## monoclinic La6Ge2SbSe3 (C2/m), 121Sb Mössbauer spectrum
r²SCAN+rVV10 results
δIS (Sb, rel. to InSb): 1.12 mm/s
nuclear quadrupole coupling constant of antimony: -1.04 mm/s
EFG tensor eigenvalue Vzz for Sb: 2.37 ×10²¹ V/m²
EFG asymmetry (Sb): 0.62

## dyscrasite (Ag3Sb) (Pmm2), 121Sb Mössbauer spectrum
DFT-r2SCAN results
δIS (Sb, rel. to InSb): -2.56 mm/s
nuclear quadrupole coupling constant of antimony: -5.07 mm/s
EFG tensor eigenvalue Vzz for Sb: 11.6 ×10²¹ V/m²
EFG asymmetry (Sb): 0.78